First-principles data

formula; system; theory; remark; static k value perpendicular to the c-axis at fixed strain; low-frequency dielectric constant for E ∥ c, clamped cell
wurtzite-type AlN with boron substituted on 6.25% of the cation sites; stress-free, one quasi-random Al45B3N48 cell; r²SCAN+rVV10; -; 8.08; 9.44
zinc- and silicon-codoped wurtzite GaN, with 25% and 25% of cation sites occupied, respectively; stress-free, one quasi-random Ga24Zn12Si12N48 cell; hybrid DFT (HSE06); not checked against measurements; 9.82; 10.52
wurtzite ZnO with Na on 4.17% of the cation sites and compensating vacancies on 2.08% of the O sites; stress-free, one quasi-random Zn46Na2O47 cell; DFT (LDA); not checked against measurements; 9.23; 10.08
wurtzite Al0.67Sc0.33N with B on 8.33% of the cation sites; (0001) film at +1% biaxial strain, one quasi-random Al28Sc16B4N48 cell; DFT (r2SCAN); not checked against measurements; 10.26; 17.33
wurtzite-type AlN with lanthanum substituted on 33.3% of the cation sites; (0001) film at -2% biaxial strain, one quasi-random Al32La16N48 cell; DFT-PBEsol; not checked against measurements; 16.66; 18.51
wurtzite-type ZnO with calcium substituted on 25% of the cation sites; (0001) film at +1% biaxial strain, one quasi-random Zn36Ca12O48 cell; DFT-PBEsol; not checked against measurements; 9.27; 11.64
magnesium- and zirconium-codoped wurtzite AlN, with 8.33% and 8.33% of cation sites occupied, respectively; (0001) film at -3% biaxial strain, one quasi-random Al40Mg4Zr4N48 cell; r²SCAN+rVV10; not checked against measurements; 8.32; 10.30
wurtzite Al0.75Sc0.25N with substitutional Ca (4.17% of cations) and substitutional O (4.17% of anions); stress-free, one quasi-random Al34Sc12Ca2N46O2 cell; DFT (LDA); -; 9.51; 13.11
wurtzite GaN with Lu on 50% of the cation sites; stress-free, one quasi-random Ga24Lu24N48 cell; r²SCAN+rVV10; not checked against measurements; 10.83; 14.44
wurtzite-type Ga0.75Sc0.25N with boron substituted on 8.33% of the cation sites; stress-free, one quasi-random Ga32Sc12B4N48 cell; DFT (r2SCAN); not checked against measurements; 11.12; 12.76
wurtzite-type GaN with dysprosium substituted on 25% of the cation sites; stress-free, one quasi-random Ga36Dy12N48 cell; hybrid DFT (HSE06); not checked against measurements; 10.65; 13.07
wurtzite AlN with Sc on 41.7% of the cation sites, with the dopants filling whole columns along c; stress-free, Al28Sc20N48 cell; DFT-PBEsol; -; 10.47; 15.57
wurtzite AlN with Sc on 16.7% of the cation sites; (0001) film at 0% biaxial strain, one quasi-random Al40Sc8N48 cell; DFT-PBEsol; not checked against measurements; 9.14; 11.66
wurtzite AlN with P on 4.17% of the anion sites; stress-free, Al48P2N46 cell; r²SCAN+rVV10; -; 8.09; 9.88
wurtzite-type Al0.75Sc0.25N with gallium substituted on 16.7% of the cation sites; (0001) film at +1% biaxial strain, one quasi-random Al28Sc12Ga8N48 cell; DFT-PBEsol; not checked against measurements; 10.06; 13.44
cation-deficient wurtzite ZnO with 4.17% of cation sites vacant to compensate Ti on 4.17% of cation sites; stress-free, one quasi-random Zn44Ti2O48 cell; DFT (LDA); not checked against measurements; 9.26; 10.65
wurtzite-type AlN with boron substituted on 8.33% of the cation sites; (0001) film at +2% biaxial strain, one quasi-random Al44B4N48 cell; DFT-PBEsol; not checked against measurements; 9.08; 10.61
wurtzite AlN with Ca on 16.7% of the cation sites and Ta on 8.33% of the cation sites; stress-free, one quasi-random Al36Ca8Ta4N48 cell; DFT-PBEsol; -; 10.04; 11.94
wurtzite-type Al0.67Sc0.33N with gallium substituted on 8.33% of the cation sites; (0001) film at -3% biaxial strain, one quasi-random Al28Sc16Ga4N48 cell; DFT-PBEsol; not checked against measurements; 9.91; 11.95
wurtzite AlN with Zn on 25% of the cation sites and Ta on 12.5% of the cation sites; stress-free, one quasi-random Al30Zn12Ta6N48 cell; DFT (r2SCAN); -; 9.66; 12.16
wurtzite-type Ga0.75Sc0.25N with aluminum substituted on 8.33% of the cation sites; stress-free, one quasi-random Ga32Sc12Al4N48 cell; DFT (r2SCAN); not checked against measurements; 10.30; 12.50
magnesium- and hafnium-codoped wurtzite AlN, with 4.17% and 4.17% of cation sites occupied, respectively; stress-free, one quasi-random Al44Mg2Hf2N48 cell; DFT-PBEsol; -; 8.52; 10.45
magnesium- and tungsten-codoped wurtzite AlN, with 12.5% and 4.17% of cation sites occupied, respectively; stress-free, one quasi-random Al40Mg6W2N48 cell; DFT-PBEsol; -; 9.13; 11.66
calcium- and titanium-codoped wurtzite AlN, with 8.33% and 8.33% of cation sites occupied, respectively; (0001) film at 0% biaxial strain, one quasi-random Al40Ca4Ti4N48 cell; r²SCAN+rVV10; not checked against measurements; 9.00; 11.31
wurtzite AlN with Be on 12.5% of the cation sites and Si on 12.5% of the cation sites; stress-free, one quasi-random Al36Be6Si6N48 cell; r²SCAN+rVV10; -; 8.41; 9.96
magnesium- and hafnium-codoped wurtzite AlN, with 16.7% and 16.7% of cation sites occupied, respectively; stress-free, one quasi-random Al32Mg8Hf8N48 cell; DFT-PBEsol; -; 9.48; 12.79
wurtzite-type ZnO with magnesium substituted on 58.3% of the cation sites; stress-free, one quasi-random Mg28Zn20O48 cell; DFT-PBEsol; not checked against measurements; 6.98; 8.17
wurtzite GaN with Zn on 8.33% of the cation sites and Nb on 4.17% of the cation sites; stress-free, one quasi-random Ga42Zn4Nb2N48 cell; DFT (r2SCAN); not checked against measurements; 10.32; 11.54
wurtzite-type AlN with scandium substituted on 25% of the cation sites; (0001) film at +2% biaxial strain, one quasi-random Al36Sc12N48 cell; DFT (LDA); not checked against measurements; 9.68; 14.35
wurtzite Al0.75Sc0.25N with Mg on 8.33% of the cation sites and Zr on 8.33% of the cation sites; stress-free, one quasi-random Al28Sc12Zr4Mg4N48 cell; r²SCAN+rVV10; -; 9.72; 14.07
wurtzite GaN with Mg on 8.33% of the cation sites and Hf on 8.33% of the cation sites; stress-free, one quasi-random Ga40Mg4Hf4N48 cell; DFT-PBEsol; not checked against measurements; 10.48; 12.68
wurtzite-type ZnO with beryllium substituted on 33.3% of the cation sites; stress-free, one quasi-random Zn32Be16O48 cell; DFT (r2SCAN); not checked against measurements; 8.85; 10.25